Calculated properties

- Sc25Cd2N27 (Immm), short dopant–dopant distance: PET-OMat-S (machine-learned potential) binding energy Eb of the defect pair (negative for attraction) 0.342 eV
- InGa5AlSb7 (Cm), short dopant–dopant distance: PBEsol binding energy Eb of the defect pair (negative for attraction) -0.015 eV
- SnBGe10 (P1), short dopant–dopant distance: HSE06 (remark: doubtful: it includes the strain energy of another functional's geometry) binding energy Eb of the defect pair (negative for attraction) 0.119 eV
- TaTi7N4 (C2/m), long dopant–dopant distance: HSE06 (remark: doubtful: it includes the strain energy of another functional's geometry) binding energy Eb of the defect pair (negative for attraction) 0.095 eV
- Al2Fe25 (R-3m), far pair: HSE12s (remark: doubtful: it includes the strain energy of another functional's geometry) binding energy Eb of the defect pair (negative for attraction) 76.26 eV
- Li5PbNb2O8 (P2), short dopant–dopant distance: r2SCAN (remark: doubtful: a label or description may not fit the structure that was computed) binding energy Eb of the defect pair (negative for attraction) -2.183 eV
- AgAu5Zn3Ga6 (C2/m), long dopant–dopant distance: PET-OMat-S (machine-learned potential) binding energy Eb of the defect pair (negative for attraction) -0.020 eV
- Mo4Cr2S4AsSe7 (Cm), middle one of the dopant pairs: GAM (remark: doubtful: it includes the strain energy of another functional's geometry) binding energy Eb of the defect pair (negative for attraction) -0.195 eV
- Ti8Ta2Al4C5Cl (R3m), middle pair: r2SCAN (remark: doubtful: the reference from which the result counts may be unsound) binding energy Eb of the defect pair (negative for attraction) 0.299 eV
- AuAs2OF11 (P1), middle one of the dopant pairs: PET-OMat-S (machine-learned potential) (remark: doubtful: it includes the strain energy of another functional's geometry) binding energy Eb of the defect pair (negative for attraction) -0.106 eV
- In2Ta2CO7 (P1), long dopant–dopant distance: optPBE-vdW (remark: doubtful: it includes the strain energy of another functional's geometry) binding energy Eb of the defect pair (negative for attraction) -0.999 eV
- Zn2Si33C35 (P1), middle pair: optPBE-vdW (remark: doubtful: it includes the strain energy of another functional's geometry) binding energy Eb of the defect pair (negative for attraction) -0.202 eV
- TiGa6AlAs8 (P1), short dopant–dopant distance: r2SCAN (remark: doubtful: the reference from which the result counts may be unsound) binding energy Eb of the defect pair (negative for attraction) -0.332 eV
- Ti6RuSi11 (P1), close pair: HSE06 (remark: doubtful: it includes the strain energy of another functional's geometry) binding energy Eb of the defect pair (negative for attraction) -0.337 eV
- Sb12P2Se14Te7 (P1), short dopant–dopant distance: LDA (remark: doubtful: it includes the strain energy of another functional's geometry) binding energy Eb of the defect pair (negative for attraction) -0.002 eV
- Ni7SiAl8 (Fd-3m), long dopant–dopant distance: TM (remark: doubtful: it includes the strain energy of another functional's geometry) binding energy Eb of the defect pair (negative for attraction) 0.376 eV